crystal	case	theory	remark	A_iso(¹¹⁵In) [MHz]	¹¹⁵In hyperfine interaction along the principal axis of weakest coupling [MHz]	middle eigenvalue of the In-115 hyperfine matrix (ordered by magnitude) [MHz]	¹¹⁵In hyperfine interaction along the principal axis of strongest coupling [MHz]
amorphous InGaZnO4 of low density (5.24 g/cm³)	In atom (neighbours O at 2.14, 2.16, 2.19, 2.22, 2.23 and 2.36 Å; nearest metal Ga at 3.00 Å; 4.99 Å from the defect) at an O vacancy (charge +1; the missing O was bonded to 1 In and 2 Zn; nearest metals Zn at 2.1 Å, Zn at 2.2 Å, In at 2.2 Å, Zn at 3.5 Å and In at 5.0 Å)	HSE06 on r2SCAN geometries	not checked against measurements; a learned potential made the glass; this method's Ga and In couplings were 30 to 70% too small in two measured radicals; the isotropic part lacks core polarization; this form is never the stable one in HSE06	286	281	281	296
amorphous 1:4:1 indium-gallium-zinc oxide	In atom (neighbours O at 2.04, 2.08, 2.15, 2.19 and 2.38 Å; nearest metal Ga at 3.11 Å; 4.35 Å from the defect) at an O vacancy (charge +1; the missing O was bonded to 1 In and 2 Ga; nearest metals Ga at 1.8 Å, Ga at 1.9 Å, In at 2.2 Å, Ga at 3.0 Å and Ga at 3.2 Å)	r²SCAN	not checked against measurements; a learned potential made the glass; this method's Ga and In couplings were 30 to 70% too small in two measured radicals; the isotropic part lacks core polarization; this form is never the stable one in HSE06	71.6	70.5	71.2	73.2
amorphous 4:1:1 indium-gallium-zinc oxide	In atom (neighbours O at 2.09, 2.11, 2.12 and 2.17 Å; nearest metal In at 3.16 Å; 2.32 Å from the defect) with the most spin in its sphere at an O vacancy (charge +1; the missing O was bonded to 3 In and 1 Zn; nearest metals In at 2.2 Å, In at 2.3 Å, Zn at 2.6 Å, In at 2.6 Å and Ga at 3.3 Å)	r²SCAN	not checked against measurements; a learned potential made the glass; it may ionize in a larger cell; this method's Ga and In couplings were 30 to 70% too small in two measured radicals; the isotropic part lacks core polarization; this form is never the stable one in HSE06	2109	2068	2072	2186
amorphous In-Zn mixed oxide with a molar In-to-Zn ratio of 5:1	In atom (neighbours O at 2.01, 2.10, 2.18, 2.22 and 2.22 Å; nearest metal Zn at 2.99 Å; 5.12 Å from the defect) at an O vacancy (charge +1; the missing O was bonded to 3 In; nearest metals In at 2.3 Å, In at 2.4 Å, In at 2.8 Å, In at 3.0 Å and In at 3.2 Å)	LAK on r2SCAN geometries	not checked against measurements; a learned potential made the glass; it may ionize in a larger cell; the isotropic part lacks core polarization; this form is never the stable one in HSE06	83.0	81.0	82.0	85.0
amorphous In-Ga oxide (In:Ga = 3:1)	In atom (neighbours O at 2.04, 2.06, 2.07 and 2.07 Å; nearest metal In at 3.42 Å; 2.53 Å from the defect) at an O vacancy (charge +1; the missing O was bonded to 2 In and 1 Ga; nearest metals Ga at 1.8 Å, In at 2.5 Å, In at 2.6 Å, Ga at 2.9 Å and In at 3.6 Å)	LAK on r2SCAN geometries	not checked against measurements; a learned potential made the glass; it may ionize in a larger cell; the isotropic part lacks core polarization; this form is never the stable one in HSE06	50.0	42.0	44.0	64.0
amorphous 1:3:2 indium-gallium-zinc oxide	In atom (neighbours O at 2.05, 2.07, 2.10, 2.13 and 2.32 Å; nearest metal In at 3.20 Å; 4.96 Å from the defect) at an O vacancy holding one H (charge 0; as H on metal; the missing O was bonded to 2 Ga and 1 Zn; nearest metals Ga at 1.7 Å, Ga at 1.8 Å, Zn at 2.0 Å, Ga at 3.5 Å and Zn at 3.6 Å)	LAK on r2SCAN geometries	not checked against measurements; a learned potential made the glass; the isotropic part lacks core polarization; this form is never the stable one in HSE06	68.3	64.3	64.4	76.1
amorphous In-Zn mixed oxide with a molar In-to-Zn ratio of 2:1	In atom (neighbours O at 2.05, 2.13, 2.13, 2.13 and 2.20 Å; nearest metal In at 3.24 Å; 4.84 Å from the defect) at an O vacancy (charge +1; the missing O was bonded to 3 In and 1 Zn; nearest metals In at 1.8 Å, In at 2.2 Å, Zn at 2.2 Å, In at 2.8 Å and In at 3.6 Å)	HSE06 on r2SCAN geometries	not checked against measurements; a learned potential made the glass; it may ionize in a larger cell; this method's Ga and In couplings were 30 to 70% too small in two measured radicals; the isotropic part lacks core polarization; this form is never the stable one in HSE06	84.0	82.0	82.0	89.0
amorphous In-Ga mixed oxide with a molar In-to-Ga ratio of 2:1	In atom (neighbours O at 2.11, 2.19, 2.21, 2.23, 2.25, 2.28 and 2.51 Å; nearest metal Ga at 3.02 Å; 3.18 Å from the defect) at interstitial H (charge 0; as H on metal; nearest metals In at 2.1 Å, Ga at 2.7 Å, In at 2.8 Å, In at 3.2 Å and Ga at 3.2 Å)	r²SCAN	a learned potential made the glass; the structure isn't a minimum in HSE06; this method's Ga and In couplings were 30 to 70% too small in two measured radicals; the isotropic part lacks core polarization; this form is never the stable one in HSE06	-32.8	-32.1	-32.7	-33.4